Calculated properties

Task: estimate the rev-vdW-DF2 result for the TS for inward diffusion of N at Al-terminated Al3Ti(110) (the least strongly bound of 10.0 N/nm² adsorbed atoms (7 per cell), the others staying on the surface, on the path between its preferred site in the top 2.15 Å and its preferred site 2.15 to 5 Å below the surface) (remark: the layer reconstructs the surface, and other reconstructions may be lower; a whole plane shifted sideways, so it may depend on the slab's size; the saddle leads to a state with a displaced host atom).
Answer: N vib. freq. (fixed host, lower of 2 modes ⊥ to path) 415 cm-1 and N vibrational frequency (higher of two transverse modes, frozen lattice) 609 cm-1

Task: estimate the r2SCAN ΔSCF on HSE06 geometries result for an O atom (bonded to 2 Si at 1.59 to 1.60 Å with an angle of 138°; 4.8 Å from the defect's centre; 5.1 Å into the amorphous SiO2 from the interface at the Si face (0001) of 4H-SiC) at an O vacancy (charge 0; 2.3 Å into the amorphous SiO2 from the interface at the C face (000-1) of 4H-SiC) in a stack of SiO2/4H-SiC structure (polar faces) after nitridation (remark: atoms' shifts narrowly missed their lab check; one small model of the interface).
Answer: O 1s core-level shift relative to the same atom in the defect-free structure -0.01 eV

Task: estimate the r2SCAN+rVV10 result for Nb_Sb in stibnite Sb2S3 (4c site, 5-fold coordinated by sulfur, average site–S distance 2.70 Å) (remark: the spin is unsure).
Answer: unpaired-spin count for q = +2 0.0, unpaired-spin count for q = +1 1, unpaired-spin count for q = 0 2, unpaired-spin count for q = -2 2, unpaired-spin count for q = -4 2 and local magnetic moment on the Nb atom in charge state +1, within its PAW sphere 0.69 μB

Q: What does HSE06 hybrid DFT give for interstitial Mo in 4H-SiC in P63mc (4H polytype, charge +1, spin 1/2, about C3v symmetry)?
A: The combined contribution of all carbon atoms to the net spin magnetisation is 0.27 electrons, the combined contribution of all molybdenum atoms to the net spin magnetisation is 0.60 electrons and the combined contribution of all silicon atoms to the net spin magnetisation is 0.13 electrons.

Task: estimate the HSE06 on r2SCAN geometries result for P_S at the S core of the 30° Shockley partial dislocation in ZnS in F-43m, #216 (Burgers vector 1/6⟨112⟩, line along ⟨110⟩, glide plane (111), core structure: glide set, unreconstructed, one defect per 15.2 Å of line) (remark: the same calculation in r2SCAN missed its lab check in Si; includes the potential of a charged line, which depends on the cell).
Answer: dislocation binding energy with the Fermi level at the middle of the band gap, positive if attractive, defect charge -1 in the bulk and +1 at the dislocation core 1.17 eV, binding energy to the dislocation in charge state +1 (positive = attractive) 3.71 eV and binding energy to the dislocation in charge state -1 (positive = attractive) -0.31 eV

Q: What does rev-vdW-DF2 give for the band of the Ge-H stretch of GeH bonded to three Ge (one mode per cell) beside the reacting site before the step SiH2Cl2(g) → SiHCl2* + H* (at two bonded surface atoms (bare Ge and bare Ge)) on H-terminated Ge(110) (apart from the reaction site) (lateral cell size 1.4 nm²)?
A: The average length of the bonds undergoing the stretching vibration is 1.566 angstrom.

Q: What does LAK + Landauer transport give for Sn substituting for Al at the (211) twin boundary in θ-CuAl2 (1.36 solute atoms per nm²) (remark: the same calculation in r2SCAN missed its lab check on pure metals' clean boundaries; may include another fault beside the boundary; may not be converged)?
A: The Δγ_GB (specific resistance change from the clean GB) is 0.003 fΩ m², the resistance-area product is 0.951 fΩ m², the electron reflection coefficient R (mean) is 47.0 % and the areal Landauer conductance is 0.4941 ×10¹⁵ S/m².

Task: estimate the r2SCAN meta-GGA result for La migration by the vacancy mechanism in Os in P63/mmc (on Os's site, paired with a vacancy of Os) (remark: not checked against measurements).
Answer: activation energy for migration within the (001) plane 4.19 eV and upper bound on the migration barrier for three-dimensional diffusion 4.29 eV

Task: estimate the optB88-vdW//rev-vdW-DF2 result for the elementary step CH3CH2I* ⟶ C2H5* + I* on a Ru(0001) surface precovered with 1,5-cyclooctadiene at 1.3 nm⁻² (1.59 nm² cell, cod: 1,5-cyclooctadiene) (remark: the same calculation in rev-vdW-DF2 missed its lab check on clean surfaces' barriers; the clean surface's cell may differ in width; further bonds break past the saddle).
Answer: ΔE_TS relative to the clean surface (gas-phase reference for both) 0.19 eV

Q: What does HISS + one-dimensional multiphonon theory with HSE06 coupling give for the P_Si–P_Si pair in α-quartz SiO2 (total magnetic moment 1 μB for q = +1 and 0 μB for q = 0) (remark: one charge is never the lowest (negative U); one vibration describes it poorly; such values missed their lab check badly, and real capture can be far faster)?
A: The direct multiphonon hole capture cross-section at 300 K, charge state 0 is 3.4e-23 cm².

Q: What does r2SCAN ΔSCF on HSE06 geometries give for an O atom (bonded to 2 Si at 1.61 to 1.68 Å with an angle of 119°; 3.2 Å from the defect's centre; 0.6 Å into the Si from the interface) at a Si dangling bond (backed by three Si, a model of the Pb1 centre) with P in place of the Si (charge 0; 0.9 Å into the Si from the interface) in a stack of Si4O5N2 film on the Si(001) substrate (remark: atoms' shifts narrowly missed their lab check; one small model of the interface)?
A: The O 1s core-level shift relative to the same atom in the defect-free structure is 0.09 eV.

Task: estimate the r2SCAN meta-GGA result for Er on B's site in Al7BN8 in Cm (an ordered alloy).
Answer: number of unpaired non-4f electrons (q = +1) 1 and number of unpaired non-4f electrons (q = 0) 0.0

Q: What does binary-encounter-Bethe (BEB) theory on G0W0 levels//ωB97X-D3(BJ) give for gaseous Rh(CO)(N2) (name: carbonyl(dinitrogen)rhodium) (remark: not checked against measurements)?
A: The total cross section for ionization by electron impact at 8 eV is 0.0602 Å², the total cross section for ionization by electron impact at 10 eV is 0.684 Å², the total cross section for ionization by electron impact at 12 eV is 1.70 Å², the total cross section for ionization by electron impact at 15 eV is 3.02 Å², the total cross section for ionization by electron impact at 20 eV is 5.34 Å² and the total cross section for ionization by electron impact at 30 eV is 8.98 Å².

Task: estimate the r2SCAN+rVV10//rev-vdW-DF2 result for gaseous K4(OSiMe3)4 in the saturated vapor over solid K4(OSiMe3)4 (crystal of discrete molecules packed in F-43c, 2 f.u. in the primitive cell) (remark: the same calculation in rev-vdW-DF2 missed its lab check on differences between like compounds; melting and decomposition are ignored).
Answer: amount fraction at the temperature at which the equilibrium vapour pressure is 1 Torr 1

Task: estimate the r2SCAN-D4/SMD//B3LYP-D4 result for Ti(OH)3–OTi(OH)3 + H2O (aqueous Ti–O cleavage, TiO2 cluster model) (+3 explicit H2O, pure H2O, hydrolysis) (remark: this method missed its lab check; includes the metal's uptake of water; the metal may hold too few waters; forms with a further bridge, which can be much lower, were left out).
Answer: ΔG(separated reactants → reactant complex) at 25 °C -9.6 kJ mol⁻¹ and Gibbs energy of activation Δ‡G from separated reactants (titanium–oxygen bond cleavage, T = 25 °C) 34.8 kJ mol⁻¹

Q: What does rev-vdW-DF2 on r2SCAN+rVV10 geometries give for the reaction Zr-O + NH3 → Zr-NH2 + H-O of one molecule with one Zr-O bond in a-Zr2Al2O7 (average of 3 typical bonds) (remark: barely checked against measurements; a learned potential made the glass; probably about 0.2 eV too low, to judge by coupled cluster on molecules; the search is unsure in glasses with a metal; at some sites the attacked bond doesn't fully break; at some sites it includes a lasting rearrangement of the glass)?
A: The saddle-point energy (isolated molecule + pristine glass taken as zero) is 3.59 eV.

Task: estimate the r2SCAN ΔSCF on r2SCAN+rVV10 geometries result for a Cl atom (in Cl5W; bonded to W; Cl-W 2.27 Å; one of 2 alike) of reacted WCl6 (split into Cl5W (on Co and Si) and Cl (on Si)) on Si-terminated bare CoSi2(111) surface (outermost trilayer Si-Co-Si) (at a coverage of 0.91/nm²) (remark: its lab check passed, but had no case like this; other products may be lower).
Answer: E_B(Cl 2p3/2) (E_F = 0, calibrated to one experimental line) 197.95 eV

Q: What does r2SCAN-D4/SMD//B3LYP-D4 give for HF(aq) cleavage of Si-O in Si(C6H5)(OH)2-OSiH3, a model cluster for a low-k film or a monolayer of silane (3 additional explicit water molecules, 1 M etchant, associative mechanism) (remark: this method missed its lab check; in ωB97M-V/SMD it lies below a neighboring minimum, so is no barrier from that side)?
A: The G(TS2) − G(separated reactants) for H transfer at 25 °C is 33.2 kJ mol⁻¹.

Q: What does LAK on r2SCAN geometries give for an O atom (bonded to 4 Zn; 3.26 Å from the defect) at an O vacancy holding one H (charge +1; as H on metal; the missing O was bonded to 4 Zn; nearest metals Zn at 1.9 Å, Zn at 1.9 Å, Zn at 2.1 Å, Zn at 2.6 Å and Zn at 3.2 Å) in amorphous indium-zinc oxide (1:5 In:Zn) (remark: such values missed their lab check; a learned potential made the glass; the sign means little, as η is near 1)?
A: The ¹⁷O quadrupole coupling constant (C_Q) is 2.56 MHz.

Task: estimate the r2SCAN meta-GGA result for Co diffusion along the Σ13 (320)[001] symmetric tilt grain boundary in fcc Cu (remark: this method missed its lab check).
Answer: relative energy of substitutional Co, referenced to the most stable Co state there 0.00 eV, relative stability of the Co_Cu–V_Cu pair (energy above the most stable Co state there) 0.24 eV and energy of the Co interstitial/interstitialcy relative to the lowest-energy Co configuration there 0.30 eV

Task: estimate the RPBE on r2SCAN geometries result for Re diffusion by exchange with a vacancy in V2AlC in P6_3/mmc, #194 (on the Al sublattice, in a pair with one Al vacancy) (remark: not checked against measurements; activation energies built on it missed their lab check).
Answer: activation energy for migration within the (001) plane 1.32 eV and E_saddle,max (solute hops) − E_min (solute–vacancy pair) 1.32 eV

Task: estimate the r2SCAN on HSE06 geometries result for the B_Si–H_i pair in HfSiO4 in I4_1/amd, #141 (charge +1, spin 1/2, about C1 symmetry, nucleus: Hf with 8 O at 2.05 to 2.33 Å, 2.33 Å from the atom with the most spin) (remark: the isotropic part lacks core polarization).
Answer: Hf-177 isotropic HFCC -9.80 MHz and ¹⁷⁷Hf anisotropic hyperfine parameter b (A∥ = a + 2b) -0.65 MHz

Task: estimate the rev-vdW-DF2 result for the reaction Mo((CH3)3CN)2(N(CH3)2)2* → Mo((CH3)3CN)2(N(CH3)2)* + N(CH3)2* on Mo(110) precovered with 4.6 CO per nm² (1.75 nm² cell) (remark: this method missed its lab check on clean surfaces' barriers).
Answer: reaction barrier measured from the adsorbed reactant 0.68 eV and ΔE_TS relative to the clean surface (gas-phase reference for both) -0.05 eV

Q: What does r2SCAN ΔSCF on HSE06 geometries give for an O atom (bonded to 1 H at 0.97 Å and 2 Hf at 2.18 to 2.25 Å; bonded to the added H; 1.2 Å into the amorphous HfO2 from the interface) at an O vacancy with added H (charge +3; 0.3 Å into the amorphous HfO2 from the interface) in a stack of amorphous HfO2 on an amorphous In3GaZn2O8 substrate (remark: atoms' shifts narrowly missed their lab check; one small model of the interface; includes a wider rearrangement of the stack; atoms move off their sites; the passivant doesn't stay bonded at the defect)?
A: The E_B − ⟨E_B⟩ for O 1s (average taken inside the amorphous HfO2 without the defect) is 1.82 eV.